With PET-OMAD-S (machine-learned potential), we obtain for CuInPbTe$_{3}$Se (P1) a VRH shear modulus G of 11.67 GPa, a Young's modulus E in the Hill approximation of 30.84 GPa, a Poisson's ratio (Voigt–Reuss–Hill average) of 0.321, a longitudinal wave velocity of the polycrystalline aggregate of 2.593 km/s, a polycrystalline transverse sound velocity of 1.331 km/s and a Debye temperature derived from elastic moduli of 142.0 K.
With PET-MAD-S 1.6 (machine-learned potential), we obtain for IrSbSe (Pmn2$_{1}$) a VRH shear modulus G of 71.34 GPa, a Young's modulus E in the Hill approximation of 179.4 GPa, a Poisson's ratio (Voigt–Reuss–Hill average) of 0.258, a longitudinal wave velocity of the polycrystalline aggregate of 4.601 km/s, a polycrystalline transverse sound velocity of 2.629 km/s and a Debye temperature derived from elastic moduli of 314.9 K.
Calculations on Y2VAu3 (R-3m) with PET-OMat-S (machine-learned potential) yield a VRH shear modulus G of 28.50 GPa, a Young's modulus E in the Hill approximation of 76.84 GPa, an elastic stiffness constant C$_{11}$ of 117.0 GPa, an elastic stiffness constant C$_{12}$ of 66.44 GPa, an elastic stiffness constant C$_{13}$ of 58.11 GPa and an elastic stiffness constant C$_{33}$ of 165.6 GPa.
With PBEsol, we obtain for Li2BrClF8 (P-4) a VRH shear modulus G of 4.29 GPa, a Young's modulus E in the Hill approximation of 11.05 GPa, a largest normal-mode wavenumber at the simulation cell's Brillouin-zone center of 569.7 1/cm, a mixing enthalpy with respect to I$\bar{4}$ LiBrF$_{4}$ and I$\bar{4}$ LiClF$_{4}$ of 1.506 meV per atom, a Poisson's ratio (Voigt–Reuss–Hill average) of 0.289 and a longitudinal wave velocity of the polycrystalline aggregate of 2.421 km/s.
Calculations on TaW$_{5}$Mo$_{2}$ (I4/mmm) with PET-OMat-S (machine-learned potential) yield a VRH shear modulus G of 116.8 GPa, a Young's modulus E in the Hill approximation of 306.3 GPa, an elastic stiffness constant C$_{11}$ of 458.2 GPa, an elastic stiffness constant C$_{12}$ of 178.4 GPa, an elastic stiffness constant C$_{13}$ of 175.9 GPa and an elastic stiffness constant C$_{33}$ of 459.2 GPa.
Calculations on Ga$_{2}$AlBN$_{4}$ (P$\bar{4}$2m) with PET-OMat-S (machine-learned potential) yield a VRH shear modulus G of 139.7 GPa, a Young's modulus E in the Hill approximation of 342.8 GPa, an elastic stiffness constant C$_{11}$ of 348.4 GPa, an elastic stiffness constant C$_{12}$ of 139.1 GPa, an elastic stiffness constant C$_{13}$ of 148.6 GPa and an elastic stiffness constant C$_{33}$ of 316.0 GPa.
With PET-MAD-S 1.6 (machine-learned potential), we obtain for CGeSi$_{8}$ (R3m) a VRH shear modulus G of 58.69 GPa, a Young's modulus E in the Hill approximation of 146.5 GPa, an elastic stiffness constant C$_{11}$ of 168.6 GPa, an elastic stiffness constant C$_{12}$ of 58.13 GPa, an elastic stiffness constant C$_{13}$ of 49.86 GPa and an elastic stiffness constant C$_{33}$ of 222.8 GPa.
Calculations on CsCa$_{4}$P$_{2}$As (P4/mmm) with MACE-MPA-0 (machine-learned potential) yield a VRH shear modulus G of 7.46 GPa, a Young's modulus E in the Hill approximation of 19.99 GPa, an elastic stiffness constant C$_{11}$ of 46.68 GPa, an elastic stiffness constant C$_{12}$ of 18.04 GPa, an elastic stiffness constant C$_{13}$ of 7.37 GPa and an elastic stiffness constant C$_{33}$ of 34.38 GPa.
With PBEsol, we obtain for ordered Mg$_{0.5}$Zn$_{0.5}$Se (R$\bar{3}$m) a VRH shear modulus G of 35.24 GPa, a Young's modulus E in the Hill approximation of 91.08 GPa, an elastic stiffness constant C$_{11}$ of 124.5 GPa, an elastic stiffness constant C$_{12}$ of 51.80 GPa and an elastic stiffness constant C$_{13}$ of 42.98 GPa.
Calculations on Sc2TiAl (Fm-3m) with HSE06 (remark: doubtful) yield a VRH shear modulus G of 48.23 GPa, a Young's modulus E in the Hill approximation of 119.6 GPa, an elastic stiffness constant C$_{11}$ of 109.8 GPa, an elastic stiffness constant C$_{12}$ of 59.95 GPa, an elastic stiffness constant C$_{44}$ of 74.89 GPa and a Poisson's ratio (Voigt–Reuss–Hill average) of 0.240.
With MACE-MPA-0+D3(BJ) (machine-learned potential), we obtain for HfSe2IBr (C2) a VRH shear modulus G of 15.76 GPa, a Young's modulus E in the Hill approximation of 39.17 GPa, a largest normal-mode wavenumber at the simulation cell's Brillouin-zone center of 287.4 1/cm, a mixing enthalpy with respect to C2/m HfSe$_{2}$I$_{2}$ and C2/m HfSe$_{2}$Br$_{2}$ of 9.936 meV per atom and a Poisson's ratio (Voigt–Reuss–Hill average) of 0.243.
Calculations on ScGaAl (P4/nmm) with MACE-MPA-0 (machine-learned potential) yield a VRH shear modulus G of 45.17 GPa, a Young's modulus E in the Hill approximation of 113.5 GPa, an elastic stiffness constant C$_{11}$ of 127.1 GPa, an elastic stiffness constant C$_{12}$ of 71.04 GPa, an elastic stiffness constant C$_{13}$ of 39.54 GPa and an elastic stiffness constant C$_{33}$ of 143.9 GPa.
Calculations on Mg$_{5}$Ni (P4/mmm) with PET-OMat-S (machine-learned potential) yield a VRH shear modulus G of 23.39 GPa, a Young's modulus E in the Hill approximation of 59.30 GPa, an elastic stiffness constant C$_{11}$ of 76.13 GPa, an elastic stiffness constant C$_{12}$ of 21.90 GPa, an elastic stiffness constant C$_{13}$ of 35.15 GPa and an elastic stiffness constant C$_{33}$ of 49.45 GPa.
Calculations on LaScS2 (P4/mmm) with MACE-MPA-0 (machine-learned potential) yield a VRH shear modulus G of 40.47 GPa, a Young's modulus E in the Hill approximation of 104.2 GPa, an elastic stiffness constant C$_{11}$ of 133.5 GPa, an elastic stiffness constant C$_{12}$ of 82.68 GPa, an elastic stiffness constant C$_{13}$ of 27.93 GPa and an elastic stiffness constant C$_{33}$ of 192.1 GPa.
Calculations on ordered CdS$_{0.2}$Se$_{0.8}$ (I4/mmm) with MACE-MPA-0 (machine-learned potential) yield a VRH shear modulus G of 26.89 GPa, a Young's modulus E in the Hill approximation of 69.93 GPa, an elastic stiffness constant C$_{11}$ of 94.30 GPa, an elastic stiffness constant C$_{12}$ of 44.44 GPa, an elastic stiffness constant C$_{13}$ of 37.92 GPa and an elastic stiffness constant C$_{33}$ of 96.55 GPa.
With HSEsol, we obtain for LiBa$_{2}$CuO$_{4}$ (P4/mmm) a VRH shear modulus G of 37.93 GPa, a Young's modulus E in the Hill approximation of 100.6 GPa, an elastic stiffness constant C$_{11}$ of 203.3 GPa, an elastic stiffness constant C$_{12}$ of 25.97 GPa, an elastic stiffness constant C$_{13}$ of 56.17 GPa and an elastic stiffness constant C$_{33}$ of 184.3 GPa.
With PBEsol, we obtain for CaCuN (P4$_{2}$/mmc) a VRH shear modulus G of 53.39 GPa, a Young's modulus E in the Hill approximation of 136.7 GPa, an elastic stiffness constant C$_{11}$ of 268.5 GPa, an elastic stiffness constant C$_{12}$ of 51.82 GPa and an elastic stiffness constant C$_{13}$ of 50.11 GPa.
Calculations on γ-copper(I) iodide with PBEsol yield a VRH shear modulus G of 16.70 GPa, a Young's modulus E in the Hill approximation of 45.16 GPa, an elastic stiffness constant C$_{11}$ of 63.79 GPa, an elastic stiffness constant C$_{12}$ of 44.45 GPa and an elastic stiffness constant C$_{44}$ of 24.07 GPa. Experiment gives it a C11 of 45.1 GPa (sphalerite), a C12 of 30.7 GPa (sphalerite) and a C44 of 18.2 GPa (sphalerite).
Calculations on Ag$_{2}$CuSbS$_{4}$ (I$\bar{4}$) with PBEsol yield a VRH shear modulus G of 17.41 GPa, a Young's modulus E in the Hill approximation of 48.14 GPa, an elastic stiffness constant C$_{11}$ of 83.30 GPa, an elastic stiffness constant C$_{12}$ of 63.23 GPa, an elastic stiffness constant C$_{13}$ of 60.37 GPa and an elastic stiffness constant C$_{33}$ of 78.64 GPa.
Calculations on strontium tellurate (R$\bar{3}$m) with MACE-MPA-0 (machine-learned potential) (remark: doubtful: the cell is unstable against strain in DFT) yield a VRH shear modulus G of 38.97 GPa, a Young's modulus E in the Hill approximation of 105.1 GPa, an elastic stiffness constant C$_{11}$ of 158.7 GPa, an elastic stiffness constant C$_{12}$ of 126.1 GPa, an elastic stiffness constant C$_{13}$ of 70.00 GPa and an elastic stiffness constant C$_{33}$ of 191.2 GPa.
Calculations on ordered Cs$_{0.25}$Rb$_{0.75}$I$_{2}$ (Cm) with PBEsol yield a VRH shear modulus G of 2.94 GPa, a Young's modulus E in the Hill approximation of 7.92 GPa, a Poisson's ratio (Voigt–Reuss–Hill average) of 0.345, a longitudinal wave velocity of the polycrystalline aggregate of 1.798 km/s and a polycrystalline transverse sound velocity of 0.874 km/s.
With SevenNet-l3i5+D3(BJ) (machine-learned potential), we obtain for AuPS$_{2}$ (Pm) (remark: doubtful: it relaxed to a cell whose proportions differ from the given one's by over 8%) a VRH shear modulus G of 14.93 GPa, a Young's modulus E in the Hill approximation of 37.52 GPa and a Poisson's ratio (Voigt–Reuss–Hill average) of 0.256.
With PET-MAD-S 1.6+D3(BJ) (machine-learned potential), we obtain for ordered In$_{0.2}$Al$_{0.8}$As$_{0.8}$Sb$_{0.2}$ (R3m) a VRH shear modulus G of 33.03 GPa, a Young's modulus E in the Hill approximation of 84.32 GPa, an elastic stiffness constant C$_{11}$ of 111.2 GPa, an elastic stiffness constant C$_{12}$ of 40.74 GPa, an elastic stiffness constant C$_{13}$ of 34.02 GPa and an elastic stiffness constant C$_{33}$ of 126.0 GPa.
Calculations on In2GaAl3Se3S3 (P31m) with rVV10 yield a VRH shear modulus G of 15.96 GPa, a Young's modulus E in the Hill approximation of 40.91 GPa, a largest normal-mode wavenumber at the simulation cell's Brillouin-zone center of 379.1 1/cm, a mixing enthalpy with respect to P3m1 GaAlSeS and P3m1 InAlSeS of 2.696 meV per atom and a Poisson's ratio (Voigt–Reuss–Hill average) of 0.281.
Calculations on SrCo$_{3}$Ga$_{2}$ (P6/mmm) with PET-OMat-S (machine-learned potential) yield a VRH shear modulus G of 50.37 GPa, a Young's modulus E in the Hill approximation of 130.4 GPa, an elastic stiffness constant C$_{11}$ of 153.6 GPa, an elastic stiffness constant C$_{12}$ of 75.29 GPa, an elastic stiffness constant C$_{13}$ of 77.45 GPa and an elastic stiffness constant C$_{33}$ of 189.4 GPa.
With PET-OMat-S+D3(BJ) (machine-learned potential), we obtain for AlGa3Se8 (P1) a VRH shear modulus G of 13.65 GPa, a Young's modulus E in the Hill approximation of 34.19 GPa, a largest normal-mode wavenumber at the simulation cell's Brillouin-zone center of 406.8 1/cm, a mixing enthalpy with respect to P$\bar{1}$ GaSe$_{2}$ and P$\bar{1}$ AlSe$_{2}$ of 0.423 meV per atom and a Poisson's ratio (Voigt–Reuss–Hill average) of 0.253.
With PET-OMat-S (machine-learned potential), we obtain for CoIr$_{2}$NiSi$_{2}$ (I$\bar{4}$) a VRH shear modulus G of 56.57 GPa, a Young's modulus E in the Hill approximation of 155.2 GPa, a largest normal-mode wavenumber at the simulation cell's Brillouin-zone center of 441.6 1/cm, a mixing enthalpy with respect to P$\bar{4}$m2 Ir$_{3}$NiSi$_{2}$ and P$\bar{4}$m2 Co$_{3}$NiSi$_{2}$ of 18.56 meV per atom, a Poisson's ratio (Voigt–Reuss–Hill average) of 0.372 and a longitudinal wave velocity of the polycrystalline aggregate of 4.994 km/s.
Calculations on KNaPH (P3m1) with MACE-MPA-0 (machine-learned potential) yield a VRH shear modulus G of 9.15 GPa, a Young's modulus E in the Hill approximation of 23.84 GPa, an elastic stiffness constant C$_{11}$ of 49.22 GPa, an elastic stiffness constant C$_{12}$ of 24.82 GPa, an elastic stiffness constant C$_{13}$ of 6.86 GPa and an elastic stiffness constant C$_{33}$ of 24.38 GPa.
Calculations on Cs2PtCl2Br2 (Pmm2) with PET-OMAD-S (machine-learned potential) yield a VRH shear modulus G of 6.17 GPa, a Young's modulus E in the Hill approximation of 15.35 GPa, a Poisson's ratio (Voigt–Reuss–Hill average) of 0.245, a longitudinal wave velocity of the polycrystalline aggregate of 2.057 km/s, a polycrystalline transverse sound velocity of 1.195 km/s and a Debye temperature derived from elastic moduli of 117.4 K.
With PBEsol, we obtain for ordered CdSe$_{0.5}$S$_{0.25}$Te$_{0.25}$ (Pm) a VRH shear modulus G of 14.84 GPa, a Young's modulus E in the Hill approximation of 40.52 GPa, a largest normal-mode wavenumber at the simulation cell's Brillouin-zone center of 257.6 1/cm, a mixing enthalpy with respect to Pm Cd$_{4}$Se$_{3}$Te and Pm Cd$_{4}$S$_{3}$Te of 5.093 meV per atom, a Poisson's ratio (Voigt–Reuss–Hill average) of 0.365 and a longitudinal wave velocity of the polycrystalline aggregate of 3.544 km/s.
Calculations on SrLaAg$_{2}$Bi$_{2}$ (P$\bar{3}$m1) with PET-MAD-S 1.6 (machine-learned potential) yield a VRH shear modulus G of 21.63 GPa, a Young's modulus E in the Hill approximation of 55.49 GPa, an elastic stiffness constant C$_{11}$ of 88.43 GPa, an elastic stiffness constant C$_{12}$ of 41.67 GPa, an elastic stiffness constant C$_{13}$ of 25.41 GPa and an elastic stiffness constant C$_{33}$ of 47.58 GPa.
With MACE-MPA-0 (machine-learned potential), we obtain for ordered Ga$_{0.75}$Al$_{0.25}$Sb$_{0.5}$As$_{0.5}$ (Amm2) a VRH shear modulus G of 27.94 GPa, a Young's modulus E in the Hill approximation of 71.36 GPa, a largest normal-mode wavenumber at the simulation cell's Brillouin-zone center of 306.1 1/cm, a mixing enthalpy with respect to Amm2 Ga$_{3}$AlSb$_{4}$ and Amm2 Ga$_{3}$AlAs$_{4}$ of 26.05 meV per atom, a Poisson's ratio (Voigt–Reuss–Hill average) of 0.277 and a hardness (Vickers, empirical estimate) of 4.218 GPa.